Calculated properties

harmonic transition-state theory on r2SCAN+rVV10//rev-vdW-DF2 run on the reaction NHNH* → NHN* + H* on Cu(111) (remark: the same calculation in rev-vdW-DF2 missed its lab check on barriers) finished: log10 of the forward rate constant in s⁻¹ (200 °C) = 1.5, log10 of the forward rate constant in s⁻¹ (300 °C) = 3.6, log10 of the forward rate constant in s⁻¹ (400 °C) = 5.0, log10 of the backward rate constant in s⁻¹ (300 °C, per site at unit coverages) = 5.4, log10 of the reaction probability per collision from the gas (300 °C) = -1.9
harmonic transition-state theory on RPBE//rev-vdW-DF2 run on surface reaction CHCHCHCHCHO(ads) + O(ads) → CHCCHCHCHO(ads) + OH(ads) on Mo(110) finished: log10 of the forward rate constant in s⁻¹ (200 °C, per site at unit coverages) = -3.3, log10 of the forward rate constant in s⁻¹ (300 °C, per site at unit coverages) = -0.3, log10 of the forward rate constant in s⁻¹ (400 °C, per site at unit coverages) = 1.8, log10 of the backward rate constant in s⁻¹ (300 °C, per site at unit coverages) = 2.9
harmonic transition-state theory on optB88-vdW//rev-vdW-DF2 run on cyclo[CH(SiCl3)CHCHCHCH](ads) → C5H5(ads) + SiCl3(ads) over Co/Si-terminated CoSi (100) (remark: the same calculation in rev-vdW-DF2 missed its lab check on barriers) finished: log10 of the forward rate constant in s⁻¹ (200 °C) = 0.1, log10 of the forward rate constant in s⁻¹ (300 °C) = 2.3, log10 of the forward rate constant in s⁻¹ (400 °C) = 3.9, log10 of the backward rate constant in s⁻¹ (300 °C, per site at unit coverages) = -5.9, log10 of the reaction probability per collision from the gas (300 °C) = -2.8
harmonic transition-state theory on optB88-vdW//rev-vdW-DF2 run on reaction NbH3(Cp)* → NbH3* + (Cp)* on Si-terminated NbSi2(10-12) (remark: the same calculation in rev-vdW-DF2 missed its lab check on barriers; the surface itself rearranges; only an estimate, as no saddle converged) finished: log10 of the forward rate constant in s⁻¹ (200 °C) = -17.2, log10 of the forward rate constant in s⁻¹ (300 °C) = -11.8, log10 of the forward rate constant in s⁻¹ (400 °C) = -8.0, log10 of the backward rate constant in s⁻¹ (300 °C, per site at unit coverages) = 1.7
harmonic transition-state theory on RPBE//rev-vdW-DF2 run on surface reaction (CH3)2NNH2(ads) + O(ads) → CH3N(CH2)NH2(ads) + OH(ads) on Ru(0001) finished: log10 of the forward rate constant in s⁻¹ (200 °C, per site at unit coverages) = -2.4, log10 of the forward rate constant in s⁻¹ (300 °C, per site at unit coverages) = 0.2, log10 of the forward rate constant in s⁻¹ (400 °C, per site at unit coverages) = 2.0, log10 of the backward rate constant in s⁻¹ (300 °C, per site at unit coverages) = 3.1
harmonic transition-state theory on optB88-vdW//rev-vdW-DF2 run on reaction Rh(EtCp)* + O* → Rh(cyclo[C(CHCH3)CHCHCHCH])* + OH* on Rh(211) (remark: the same calculation in rev-vdW-DF2 missed its lab check on barriers) finished: log10 of the forward rate constant in s⁻¹ (200 °C, per site at unit coverages) = 2.5, log10 of the forward rate constant in s⁻¹ (300 °C, per site at unit coverages) = 4.4, log10 of the forward rate constant in s⁻¹ (400 °C, per site at unit coverages) = 5.7, log10 of the backward rate constant in s⁻¹ (300 °C, per site at unit coverages) = 1.0
harmonic transition-state theory on optB88-vdW//rev-vdW-DF2 run on C2H5* → CH3* + CH2* step on the Ni/Si-terminated NiSi(010) slab (bulk axes ordered b < a < c) (remark: the same calculation in rev-vdW-DF2 missed its lab check on barriers) finished: log10 of the forward rate constant in s⁻¹ (200 °C) = -9.8, log10 of the forward rate constant in s⁻¹ (300 °C) = -5.9, log10 of the forward rate constant in s⁻¹ (400 °C) = -3.2, log10 of the backward rate constant in s⁻¹ (300 °C, per site at unit coverages) = -9.6
harmonic transition-state theory on rev-vdW-DF2 run on dissociation of adsorbed CH2CCHC into adsorbed CHCCHC and H on Co(0001) (remark: this method missed its lab check on barriers) finished: log10 of the forward rate constant in s⁻¹ (200 °C) = 10.1, log10 of the forward rate constant in s⁻¹ (300 °C) = 10.7, log10 of the forward rate constant in s⁻¹ (400 °C) = 11.0, log10 of the backward rate constant in s⁻¹ (300 °C, per site at unit coverages) = 5.8
harmonic transition-state theory on RPBE//rev-vdW-DF2 run on bond-breaking step that turns adsorbed SiHF3 into adsorbed SiF3 plus hydrogen adatom on Si/Ti-terminated Ti5Si3(0001) (remark: the program warned about an electronic state; its magnetic state may differ from rev-vdW-DF2's; the barrier may be too low, as DFT didn't follow the whole path; it probably has a faster way to split) finished: log10 of the forward rate constant in s⁻¹ (200 °C) = 10.9, log10 of the forward rate constant in s⁻¹ (300 °C) = 11.3, log10 of the forward rate constant in s⁻¹ (400 °C) = 11.7
harmonic transition-state theory on optB88-vdW//rev-vdW-DF2 run on the reaction IrH(CO)* → Ir(CO)* + H* on Ir(111) (remark: the same calculation in rev-vdW-DF2 missed its lab check on barriers) finished: log10 of the forward rate constant in s⁻¹ (200 °C) = 10.5, log10 of the forward rate constant in s⁻¹ (300 °C) = 11.0, log10 of the forward rate constant in s⁻¹ (400 °C) = 11.4, log10 of the backward rate constant in s⁻¹ (300 °C, per site at unit coverages) = 11.8
harmonic transition-state theory on rev-vdW-DF2 run on dissociation of adsorbed CH3N(CH3)CH2CHN(CH3)CH3 into adsorbed CH3N(CH3)CH2CN(CH3)CH3 and H on Ni(111) (remark: this method missed its lab check on barriers) finished: log10 of the forward rate constant in s⁻¹ (200 °C) = 9.4, log10 of the forward rate constant in s⁻¹ (300 °C) = 10.1, log10 of the forward rate constant in s⁻¹ (400 °C) = 10.6, log10 of the backward rate constant in s⁻¹ (300 °C, per site at unit coverages) = 6.6
harmonic transition-state theory on optB88-vdW//rev-vdW-DF2 run on Ta(HCl)NCl* dissociation into TaNCl* + HCl* on the nitrogen-terminated (10-11) surface of ε-TaN (remark: the same calculation in rev-vdW-DF2 missed its lab check on barriers; a reactant or product has no intact minimum) finished: log10 of the forward rate constant in s⁻¹ (200 °C) = 9.6, log10 of the forward rate constant in s⁻¹ (300 °C) = 10.2, log10 of the forward rate constant in s⁻¹ (400 °C) = 10.7
harmonic transition-state theory on RPBE//rev-vdW-DF2 run on bond-breaking step that turns adsorbed CH2NCH2CH2N into adsorbed CHNCH2CH2N plus hydrogen adatom on Al/Ni-terminated NiAl(110) finished: log10 of the forward rate constant in s⁻¹ (200 °C) = 6.0, log10 of the forward rate constant in s⁻¹ (300 °C) = 7.3, log10 of the forward rate constant in s⁻¹ (400 °C) = 8.2, log10 of the backward rate constant in s⁻¹ (300 °C, per site at unit coverages) = 6.4
harmonic transition-state theory on optB88-vdW//rev-vdW-DF2 run on the reaction Mo(N(CH3)2)* → Mo* + N(CH3)2* on Si-terminated hexagonal MoSi2(10-11) (remark: the same calculation in rev-vdW-DF2 missed its lab check on barriers; the saddle has no imaginary mode on a rigid slab) finished: log10 of the forward rate constant in s⁻¹ (200 °C) = 3.2, log10 of the forward rate constant in s⁻¹ (300 °C) = 4.7, log10 of the forward rate constant in s⁻¹ (400 °C) = 5.8, log10 of the backward rate constant in s⁻¹ (300 °C, per site at unit coverages) = 9.7
harmonic transition-state theory on RPBE//rev-vdW-DF2 run on SiH2I* → SiH2* + I* step on the Ni-terminated δ-Ni2Si(100) slab (axes b < a < c) (remark: a pose with a barely broken bond is lower) finished: log10 of the forward rate constant in s⁻¹ (200 °C) = 8.4, log10 of the forward rate constant in s⁻¹ (300 °C) = 9.2, log10 of the forward rate constant in s⁻¹ (400 °C) = 9.8
harmonic transition-state theory on r2SCAN+rVV10//rev-vdW-DF2 run on surface reaction cyclo[CH2CH2CH2CHCH](ads) → cyclo[CH2CH2CHCHCH](ads) + H(ads) on CoSi2(110) with mixed Co/Si termination (remark: the same calculation in rev-vdW-DF2 missed its lab check on barriers) finished: log10 of the forward rate constant in s⁻¹ (200 °C) = 6.1, log10 of the forward rate constant in s⁻¹ (300 °C) = 7.3, log10 of the forward rate constant in s⁻¹ (400 °C) = 8.2, log10 of the backward rate constant in s⁻¹ (300 °C, per site at unit coverages) = 9.8, log10 of the reaction probability per collision from the gas (300 °C) = 0.0